Within M06-SX, ordered TaAs0.75P1.25 [P1, triclinic] (remark: doubtful: it includes the strain energy of another functional's geometry) is found to have an energy relative to the composition-weighted average of TaAs2 and TaP2 in their C2/m forms of 9.460 meV per atom. Within M06-SX, ordered TaAs1.25P0.75 [P1, triclinic] (remark: doubtful: it includes the strain energy of another functional's geometry) is found to have an energy relative to the composition-weighted average of TaAs2 and TaP2 in their C2/m forms of 12.01 meV per atom.